Computed values

NaBVO4 (I-4) was studied in HISS, where its minimum optical phonon frequency ω<sub>min</sub> at the Γ point (imaginary modes negative) equals 133.7 cm-1.
Within PET-OMat-S (machine-learned potential), rhombohedral Sc<sub>3</sub>Ga<sub>2</sub>Al<sub>2</sub>N<sub>7</sub> (#166) is found to have a minimum optical phonon frequency ω<sub>min</sub> at the Γ point (imaginary modes negative) of 79.12 cm-1.